Simulation summary

CoAlSi (space group F-43m), Ga substituting for Co, 1 in 8 | HSE06 | substitution energy 0.2 eV
InAlBP3 (space group Cm, #8) | PBEsol | bulk elastic modulus 94 GPa
La6GeTe5 (space group C2/m, #12) | r2SCAN | computed E_gap 0.0 eV
dicobalt boride (space group I4/mcm, #140), substitutional P impurity at the B site, x_P = 25% | HISS | D(E) averaged from about 0.4 eV below to about 0.4 eV above E_F 0.203 states/eV per atom | spin polarization near E_F 14.84 % | total spin magnetic moment of the cell 11.97 μB | maximum local spin moment 1.651 μB
Zr4NiBi2 (space group I4/mcm) | PBEsol | ΔH_f -0.4 eV/atom
AgHgF6 (space group P-1), neutral F vacancy (site 2 of 3), 32-atom cell, from the pure elements | HSE06 (remark: doubtful: it includes the strain energy of another functional's geometry) | defect formation enthalpy ΔH_f -0.1 eV
Sr2Zr2Sb2OF2 (space group I4/mmm) | PBEsol | D(E) averaged from about 0.2 eV below to about 0.2 eV above E_F 0.328 states/eV per atom | arithmetic mean of the Voigt and Reuss shear moduli 30.03 GPa | Hill Young's modulus E_H 78.65 GPa | elastic stiffness c11 135.0 GPa | elastic stiffness c12 93.50 GPa | elastic stiffness c13 40.95 GPa
RuIr (space group I41/amd, #141) | MS-PBEl | D(E) averaged from about 0.2 eV below to about 0.2 eV above E_F 0.889 states/eV per atom | ⟨v_F⟩ 6.597 10⁵ m/s
Pb4GeTe5(1 1 0) slab (space group I4, #79), thickness t = 21.3 Å | HSE06 | computed minimum vertical band gap 1.403 eV
AgSnBi (space group R-3m, #166) | PBEsol | average volume per atom 28 A^3/atom
La3Se4 (space group I-43d, #220), substitutional P impurity at the Se site, x_P = 6.25% | r2SCAN | D(E) averaged from about 0.4 eV below to about 0.4 eV above E_F 0.650 states/eV per atom
Ag2TlBiCl6 (space group R3, #146), neutral Ag-site vacancy (site 1 of 2), calculated in a cell of 30 atoms | r2SCAN | avg. 1NN radial relaxation around the defect (+ outward, − inward) 0.138 angstrom | maximum displacement of a host atom from its unrelaxed position 1.461 angstrom